Computed values

crystal, system, functional, remark, quadrupole coupling C_Q of ¹⁷O [MHz]
InGaZnO₄ (amorphous), "O atom (bonded to 4 In; 3.55 Å from the defect) at an O vacancy (charge 0; the missing O was bonded to 2 In and 2 Zn; nearest metals In at 1.7 Å, Zn at 1.8 Å, In at 2.4 Å, Ga at 3.0 Å and Zn at 3.5 Å)", HSE06 on r2SCAN geometries, such values missed their lab check; a learned potential made the glass; includes a lasting rearrangement of the glass, -2.54